{"compound": "Bi2Ag2TeSCl4", "space_group": "#38", "method": "DFT-PBE", "remark": "doubtful: it includes the strain energy of another functional's geometry", "formation energy referenced to the Cmcm phases of AgBiSCl2 and AgBiTeCl2 [meV/atom]": -3.702}